{"compound": "TiNi6Pd", "space_group": "P4/mmm", "method": "r²SCAN", "Drude plasma energy ħΩ_p [eV]": 4.08, "root-mean-square Fermi velocity [×10⁵ m/s]": 2.57, "interconnect figure of merit ρλ [×10⁻¹⁶ Ω m²]": 9.60, "minimum plasma frequency [eV]": 3.95, "plasma frequency along the direction where it is highest [eV]": 4.14, "ρλ product along the best axis [×10⁻¹⁶ Ω m²]": 9.58}
{"compound": "Ba2Cu2Sn", "space_group": "C2/c", "method": "r²SCAN", "electronic density of states N(EF) with SO coupling [per eV per atom]": 0.09}
{"compound": "MnAu6Ga2", "space_group": "C2/c", "method": "r²SCAN", "volume per atom [Å3/atom]": 17.6}
{"compound": "FeB4O7", "space_group": "P21/m", "method": "r2SCAN+U", "band-gap shift per unit pressure [meV/GPa]": -4.0, "computed band gap volume deformation potential [eV]": 0.92, "computed volume deformation potential of the minimum direct band gap [eV]": 1.13, "log-log slope of magnetic moment versus volume": 0.02, "K [GPa]": 228}